Within r2SCAN+rVV10, monoclinic La$_{2}$VTe$_{4}$ (No. 11) is found to have a calculated min. direct gap of 0.60 eV.
Within HSE, tetragonal Si$_{3}$O$_{4}$N$_{2}$H$_{2}$ (No. 122) is found to have a calculated min. direct gap of 5.80 eV.
monoclinic LiAgBeSiS$_{4}$ (No. 7) was studied in r2SCANh, where its calculated min. direct gap equals 4.31 eV, its calculated electronic band gap E$_{g}$ with SOC included equals 4.11 eV, its density ρ equals 3.13 g/cm³ and its formation energy ΔE$_{cp}$ relative to the most competing phases equals 5 meV/atom.
Within HSE, Zn2V2O7 (P-1) is found to have a calculated min. direct gap of 4.16 eV.
orthorhombic Sc$_{2}$AlN$_{3}$ (No. 31) was studied in r²SCAN, where its calculated min. direct gap equals 0.77 eV.
Mn3Fe8O16 (P2) was studied in r2SCAN+U, where its calculated min. direct gap equals 0.66 eV.
orthorhombic Ca$_{2}$Y$_{2}$O$_{5}$ (No. 63) was studied in r²SCAN, where its calculated min. direct gap equals 4.06 eV.
tetragonal BaMg$_{2}$In$_{2}$N$_{4}$ (No. 88) was studied in r²SCAN, where its calculated min. direct gap equals 1.41 eV.